Q: What does LAK on r2SCAN geometries give for an O atom (bonded to 3 In; 2.80 Å from the defect) at an O vacancy with one H 3.7 Å away (charge -1; as H on metal; the missing O was bonded to 2 In and 2 Zn; the metals nearest to the vacant site are Zn at 1.8 Å, In at 2.0 Å, Zn at 2.3 Å, In at 2.7 Å and In at 3.4 Å) in amorphous In-Ga-Zn oxide (In:Ga:Zn = 5:1:6) (remark: such values missed their lab check; a learned potential made the glass; it may ionize in a larger cell; metals trap two of the electrons, and in HSE06 such forms are almost never as stable as charge +1)?
A: The NQCC C_Q for ¹⁷O is 4.11 MHz.

Q: What does DFT-r2SCAN give for an O atom (bonded to 3 Ga at 1.87 to 2.02 Å) in amorphous GaZnO_x (Ga/Zn = 5/1) (defect-free quenched configuration #8) (remark: such values missed their lab check; a learned potential made the glass)?
A: The NQCC C_Q for ¹⁷O is 6.40 MHz and the quadrupole asymmetry parameter η is 0.21.

Q: What does HSE06 on r2SCAN geometries give for an O atom (bonded to 2 In, 1 Ga and 1 Zn; 3.65 Å from the defect) at an O vacancy (charge +2; the missing O was bonded to 2 In, 1 Ga and 1 Zn; nearest metals Ga at 2.0 Å, In at 2.1 Å, Zn at 2.2 Å, In at 2.2 Å and In at 3.4 Å) in non-crystalline In–Ga–Zn oxide with [In]:[Ga]:[Zn] = 3:2:1 (remark: such values missed their lab check; a learned potential made the glass)?
A: The NQCC C_Q for ¹⁷O is -3.08 MHz.

Q: What does DFT-r2SCAN give for an O atom (bonded to 2 In and 1 Ga at 1.87 to 2.21 Å) in non-crystalline In–Ga–Zn oxide with [In]:[Ga]:[Zn] = 3:1:1 (defect-free quenched configuration #6) (remark: such values missed their lab check; a learned potential made the glass)?
A: The NQCC C_Q for ¹⁷O is 3.61 MHz and the quadrupole asymmetry parameter η is 0.47.

Q: What does HSE06 on r2SCAN geometries give for an O atom (bonded to 4 Zn; 2.49 Å from the defect) at an O vacancy holding one H (charge +1; as H on metal; the missing O was bonded to 1 Ga and 2 Zn; nearest metals Zn at 1.7 Å, Zn at 1.8 Å, Ga at 2.9 Å, Zn at 3.0 Å and Zn at 3.5 Å) in amorphous GaZnO_x (Ga/Zn = 1/5) (remark: such values missed their lab check; a learned potential made the glass)?
A: The NQCC C_Q for ¹⁷O is 4.08 MHz.

Task: estimate the DFT-r2SCAN result for an O atom (bonded to 3 Ga; 2.74 Å from the defect) at interstitial H (charge -1; as a hydroxyl; nearest metals Ga at 2.4 Å, Ga at 2.5 Å, Ga at 2.8 Å, Ga at 3.0 Å and Ga at 3.0 Å) in amorphous Ga2O3 (remark: such values missed their lab check; a learned potential made the glass; metals trap two of the electrons; includes a lasting rearrangement of the glass).
Answer: NQCC C_Q for ¹⁷O 6.99 MHz and quadrupole asymmetry parameter η 0.15

Q: What does DFT-r2SCAN give for an O atom (bonded to 4 Zn; 3.30 Å from the defect) at an O vacancy (charge +2; the missing O was bonded to 2 In and 2 Zn; nearest metals Zn at 2.3 Å, Zn at 2.4 Å, In at 2.5 Å, In at 2.6 Å and Zn at 2.9 Å) in amorphous InZnO_x (In/Zn = 1/3) (remark: such values missed their lab check; a learned potential made the glass)?
A: The NQCC C_Q for ¹⁷O is 2.41 MHz and the quadrupole asymmetry parameter η is 0.66.

Q: What does DFT-r2SCAN give for an O atom (bonded to 3 Ga at 1.87 to 1.93 Å) (the higher in coupling of 2 such) in amorphous Ga-Zn oxide (Ga:Zn = 2:1) (defect-free, quenched sample 6) (remark: such values missed their lab check; a learned potential made the glass)?
A: The NQCC C_Q for ¹⁷O is 5.98 MHz and the quadrupole asymmetry parameter η is 0.16.

Task: estimate the HSE06 on r2SCAN geometries result for an O atom (bonded to 3 Ga; 3.42 Å from the defect) at interstitial H (charge -1; as a hydroxyl; nearest metals Zn at 2.4 Å, In at 2.5 Å, In at 2.5 Å, Ga at 2.7 Å and Ga at 2.7 Å) in non-crystalline In–Ga–Zn oxide with [In]:[Ga]:[Zn] = 2:3:1 (remark: such values missed their lab check; a learned potential made the glass; metals trap two of the electrons, and in HSE06 such forms are almost never as stable as charge +1).
Answer: NQCC C_Q for ¹⁷O 6.43 MHz

Task: estimate the DFT-r2SCAN result for an O atom (bonded to 3 In; 3.39 Å from the defect) at interstitial H (charge -1; as a hydroxyl; nearest metals Ga at 2.3 Å, Ga at 2.6 Å, In at 2.6 Å, Ga at 2.7 Å and In at 2.7 Å) in amorphous InGaO_x (In/Ga = 1/1) (remark: such values missed their lab check; a learned potential made the glass; metals trap two of the electrons, and in HSE06 such forms are almost never as stable as charge +1; includes a lasting rearrangement of the glass).
Answer: NQCC C_Q for ¹⁷O 4.80 MHz and quadrupole asymmetry parameter η 0.40

Q: What does DFT-r2SCAN give for an O atom (bonded to 2 Ga at 1.81 to 1.86 Å) in amorphous InGaO_x (In/Ga = 1/2) (defect-free quenched configuration #8) (remark: such values missed their lab check; a learned potential made the glass)?
A: The NQCC C_Q for ¹⁷O is 4.38 MHz and the quadrupole asymmetry parameter η is 0.72.

Task: estimate the HSE06 on r2SCAN geometries result for an O atom (bonded to 1 Ga and 3 Zn at 1.89 to 2.06 Å) in non-crystalline In–Ga–Zn oxide with [In]:[Ga]:[Zn] = 1:3:2 (defect-free quenched configuration #8) (remark: such values missed their lab check; a learned potential made the glass).
Answer: NQCC C_Q for ¹⁷O -2.98 MHz

Task: estimate the HSE06 on r2SCAN geometries result for an O atom (bonded to 2 In and 1 Ga; 3.58 Å from the defect) at an O vacancy with one H 4.4 Å away (charge +1; as H on metal; the missing O was bonded to 1 In and 2 Ga; the metals nearest to the vacant site are Ga at 2.1 Å, Ga at 2.5 Å, In at 2.7 Å, In at 3.1 Å and Ga at 3.2 Å) in amorphous In-Ga oxide (In:Ga = 2:1) (remark: such values missed their lab check; a learned potential made the glass).
Answer: NQCC C_Q for ¹⁷O 4.30 MHz

Task: estimate the HSE06 on r2SCAN geometries result for an O atom (bonded to 2 In and 1 Zn at 1.93 to 2.12 Å) (the higher in coupling of 2 such) in amorphous InZnO_x (In/Zn = 2/1) (defect-free quenched configuration #8) (remark: such values missed their lab check; a learned potential made the glass).
Answer: NQCC C_Q for ¹⁷O 5.07 MHz

Q: What does HSE06 on r2SCAN geometries give for an O atom (bonded to 3 Ga at 1.84 to 1.96 Å) in non-crystalline In–Ga–Zn oxide with [In]:[Ga]:[Zn] = 1:4:1 (defect-free quenched configuration #5) (remark: such values missed their lab check; a learned potential made the glass)?
A: The NQCC C_Q for ¹⁷O is 5.01 MHz.

Q: What does HSE06 on r2SCAN geometries give for an O atom (bonded to 1 In, 1 Ga and 1 Zn; 2.82 Å from the defect) at interstitial H (charge +1; as a hydroxyl; nearest metals In at 2.6 Å, Zn at 2.7 Å, In at 2.8 Å, Zn at 2.9 Å and In at 3.0 Å) in amorphous In-Ga-Zn oxide (In:Ga:Zn = 1:2:1) (remark: such values missed their lab check; a learned potential made the glass)?
A: The NQCC C_Q for ¹⁷O is 4.77 MHz.

Q: What does DFT-r2SCAN give for an O atom (bonded to 4 In; 2.76 Å from the defect) at an O vacancy holding two H (charge +2; as one H on metal and a hydroxyl; the missing O was bonded to 3 In and 1 Zn; nearest metals Zn at 1.8 Å, In at 2.2 Å, In at 2.3 Å, In at 2.8 Å and In at 3.0 Å) in amorphous InZnO_x (In/Zn = 1/1) (remark: such values missed their lab check; a learned potential made the glass)?
A: The NQCC C_Q for ¹⁷O is -2.14 MHz and the quadrupole asymmetry parameter η is 0.74.

Task: estimate the HSE06 on r2SCAN geometries result for an O atom (bonded to 1 In and 2 Ga; 2.45 Å from the defect) at interstitial H (charge +1; as a hydroxyl; nearest metals Ga at 2.4 Å, Ga at 2.6 Å, Ga at 2.7 Å, In at 2.8 Å and In at 2.9 Å) in amorphous InGaO_x (In/Ga = 1/5) (remark: such values missed their lab check; a learned potential made the glass).
Answer: NQCC C_Q for ¹⁷O 5.50 MHz

Task: estimate the DFT-r2SCAN result for an O atom (bonded to 3 In at 2.03 to 2.10 Å) in amorphous InZnO_x (In/Zn = 5/1) (defect-free quenched configuration #3) (remark: such values missed their lab check; a learned potential made the glass).
Answer: NQCC C_Q for ¹⁷O 4.56 MHz and quadrupole asymmetry parameter η 0.59

Q: What does DFT-r2SCAN give for an O atom (bonded to 3 Ga and 1 Zn; 2.68 Å from the defect) at interstitial H (charge -1; as H on metal; nearest metals Ga at 1.6 Å, Ga at 2.4 Å, Zn at 3.0 Å, Zn at 3.2 Å and Zn at 3.3 Å) in amorphous GaZnO_x (Ga/Zn = 1/2) (remark: such values missed their lab check; a learned potential made the glass; usually not the lowest form at this charge; includes a lasting rearrangement of the glass)?
A: The NQCC C_Q for ¹⁷O is 3.61 MHz and the quadrupole asymmetry parameter η is 0.62.

Task: estimate the DFT-r2SCAN result for an O atom (bonded to 3 In at 2.13 to 2.15 Å) in non-crystalline In–Ga–Zn oxide with [In]:[Ga]:[Zn] = 10:1:1 (defect-free quenched configuration #5) (remark: such values missed their lab check; a learned potential made the glass).
Answer: NQCC C_Q for ¹⁷O 4.67 MHz and quadrupole asymmetry parameter η 0.66

Q: What does DFT-r2SCAN give for an O atom (bonded to 4 Zn at 1.92 to 2.32 Å) in non-crystalline In–Ga–Zn oxide with [In]:[Ga]:[Zn] = 1:3:6 (defect-free quenched configuration #8) (remark: such values missed their lab check; a learned potential made the glass)?
A: The NQCC C_Q for ¹⁷O is 2.41 MHz and the quadrupole asymmetry parameter η is 0.77.

Task: estimate the LAK on r2SCAN geometries result for an O atom (bonded to 2 In and 2 Zn; 2.80 Å from the defect) at interstitial H (charge -1; as a hydroxyl; nearest metals In at 2.5 Å, In at 2.5 Å, Zn at 2.5 Å, In at 2.6 Å and In at 2.7 Å) in non-crystalline In–Ga–Zn oxide with [In]:[Ga]:[Zn] = 5:1:3 (remark: such values missed their lab check; a learned potential made the glass; it may ionize in a larger cell; metals trap two of the electrons, and in HSE06 such forms are almost never as stable as charge +1; includes a lasting rearrangement of the glass).
Answer: NQCC C_Q for ¹⁷O 2.77 MHz

Q: What does HSE06 on r2SCAN geometries give for an O atom (bonded to 4 Zn; 3.09 Å from the defect) at an O vacancy with one H 3.5 Å away (charge -1; as H on metal; the missing O was bonded to 1 In and 3 Zn; the metals nearest to the vacant site are In at 1.6 Å, Zn at 1.9 Å, Zn at 2.6 Å, Zn at 2.6 Å and Zn at 3.0 Å) in amorphous InZnO_x (In/Zn = 1/5) (remark: such values missed their lab check; a learned potential made the glass; metals trap two of the electrons, and in HSE06 such forms are almost never as stable as charge +1; includes a lasting rearrangement of the glass)?
A: The NQCC C_Q for ¹⁷O is 2.73 MHz.

Task: estimate the LAK on r2SCAN geometries result for an O atom (bonded to 1 Ga and 2 Zn; 3.05 Å from the defect) at an O vacancy with one H 4.0 Å away (charge -1; as H on metal; the missing O was bonded to 2 Ga and 2 Zn; the metals nearest to the vacant site are Ga at 1.3 Å, Zn at 1.8 Å, Zn at 2.1 Å, Zn at 3.2 Å and Zn at 3.4 Å) in amorphous Ga-Zn oxide (Ga:Zn = 1:1) (remark: such values missed their lab check; a learned potential made the glass; metals trap two of the electrons).
Answer: NQCC C_Q for ¹⁷O 4.34 MHz

Q: What does HSE06 on r2SCAN geometries give for an O atom (of a hydroxyl; neighbours Zn at 2.03 Å (which has 5 O), Zn at 2.06 Å (4 O), In at 2.33 Å (6 O); H at 0.997 Å; 1.0 Å from the defect) at interstitial H (charge +1; as a hydroxyl; nearest metals Zn at 2.4 Å, In at 2.5 Å, Zn at 2.5 Å, In at 2.6 Å and Zn at 2.7 Å) in non-crystalline In–Ga–Zn oxide with [In]:[Ga]:[Zn] = 1:1:4 (remark: such values missed their lab check; a learned potential made the glass; includes a lasting rearrangement of the glass)?
A: The NQCC C_Q for ¹⁷O is -4.80 MHz and the quadrupole asymmetry parameter η is 0.67.

Task: estimate the HSE06 on r2SCAN geometries result for an O atom (bonded to 2 In and 1 Zn at 1.97 to 2.15 Å) in non-crystalline In–Ga–Zn oxide with [In]:[Ga]:[Zn] = 2:1:3 (defect-free quenched configuration #4) (remark: such values missed their lab check; a learned potential made the glass).
Answer: NQCC C_Q for ¹⁷O 3.21 MHz

Q: What does HSE06 on r2SCAN geometries give for an O atom (bonded to 1 Ga and 2 Zn; 2.82 Å from the defect) at interstitial H (charge -1; as H on metal; nearest metals Zn at 1.6 Å, Zn at 1.9 Å, Ga at 2.5 Å, Zn at 2.6 Å and Ga at 3.0 Å) in non-crystalline In–Ga–Zn oxide with [In]:[Ga]:[Zn] = 1:1:2 (remark: such values missed their lab check; a learned potential made the glass; usually not the lowest form at this charge)?
A: The NQCC C_Q for ¹⁷O is -3.22 MHz.

Task: estimate the DFT-r2SCAN result for an O atom (bonded to 2 In and 2 Zn; 2.79 Å from the defect) at an O vacancy holding two H (charge 0; as two H on metals; the missing O was bonded to 2 In and 2 Zn; nearest metals In at 2.0 Å, Zn at 2.0 Å, Zn at 2.2 Å, In at 2.7 Å and Ga at 3.3 Å) in amorphous InGaZnO4 (cooled at 3 K/ps) (remark: such values missed their lab check; a learned potential made the glass).
Answer: NQCC C_Q for ¹⁷O 2.47 MHz and quadrupole asymmetry parameter η 0.48

Q: What does LAK on r2SCAN geometries give for an O atom (bonded to 1 In, 1 Ga and 1 Zn; 2.18 Å from the defect) at interstitial H (charge +1; as a hydroxyl; nearest metals Zn at 2.3 Å, Zn at 2.5 Å, Zn at 2.8 Å, Ga at 3.1 Å and Zn at 3.1 Å) in non-crystalline In–Ga–Zn oxide with [In]:[Ga]:[Zn] = 3:1:2 (remark: such values missed their lab check; a learned potential made the glass)?
A: The NQCC C_Q for ¹⁷O is 4.00 MHz.

Task: estimate the LAK on r2SCAN geometries result for an O atom (bonded to 3 In; 2.52 Å from the defect) at an O vacancy holding two H (charge 0; as two H on metals; the missing O was bonded to 3 In; nearest metals In at 2.2 Å, In at 2.3 Å, In at 2.4 Å, In at 3.2 Å and In at 3.2 Å) in In₂O₃ in the amorphous state (remark: such values missed their lab check; a learned potential made the glass).
Answer: NQCC C_Q for ¹⁷O 4.73 MHz

Q: What does LAK on r2SCAN geometries give for an O atom (bonded to 4 In; to 3 In without the defect; 2.55 Å from the defect) at interstitial H (charge -1; as a hydroxyl; nearest metals Zn at 2.3 Å, In at 2.6 Å, In at 2.6 Å, Zn at 2.9 Å and In at 3.0 Å) in non-crystalline In–Ga–Zn oxide with [In]:[Ga]:[Zn] = 4:1:1 (remark: such values missed their lab check; a learned potential made the glass; it may ionize in a larger cell; metals trap two of the electrons, and in HSE06 such forms are almost never as stable as charge +1)?
A: The NQCC C_Q for ¹⁷O is 2.70 MHz.